DFT results

When the gas-phase ligand exchange PtH2(MeCp)(CH3) + SiH4 → PtH3(MeCp) + SiH3CH3 is calculated with ωB97X-D3(BJ), the r(Pt–C) of the reacting bond in the first reactant is 2.06 Å, the Mayer bond order of the reacting Pt-C bond in the first reactant is 0.91, the q_Hirshfeld(Pt) in the first reactant is 0.34 e, the length of the silicon–hydrogen bond that reacts in the second reactant is 1.48 Å, the Si–H Mayer bond order in the second reactant (reacting bond) is 0.96 and the net atomic charge of Si in the second reactant from Hirshfeld analysis is 0.29 e.

We ran ωB97X-D3(BJ) on the transition state of the gas-phase protolysis Pt(CH3)2(cod) + H2O2 → Pt(CH3)(OOH)(cod) + CH4 (singlet path; cod: 1,5-cyclooctadiene) and found that its distance between the Pt and C atoms of the bond being broken is 2.36 Å, its Mayer bond order of the breaking Pt–C bond is 0.48, its distance between the H and O atoms of the bond being broken is 1.29 Å, its Mayer bond order of the breaking H–O bond is 0.37, its forming Pt–O bond length is 2.37 Å and its BO_Mayer(Pt–O) of the forming bond is 0.25.

We ran ωB97X-D3(BJ) on gaseous Pt(CO)2(PMe3)⁺ (doublet, cation of: dicarbonyl(trimethylphosphine)platinum) and found that its Pt–C distance (center to ligand) is 1.957 Å, its Pt–P distance is 2.301 Å, its C–Pt–C angle is 165 degrees, its minimum C-Pt-P angle is 96 degrees and its largest angle subtended at Pt by C and P is 99 degrees.